Computed values

With B3LYP-D4/C-PCM with 12 explicit outer waters, we obtain for aqueous [Ce(NO3)(H2O)7]²⁺ (square antiprismatic, doublet, ligand bound by 1 O; ligand, in any protonation state: nitrate) a mean Ce–O_ligand bond distance of 2.614 Å, a d_avg(Ce–OH₂) of 2.569 Å, a number of solute–outer water hydrogen bonds with the solute as donor of 10 and a no. of H-bonds accepted from outer H₂O of 4.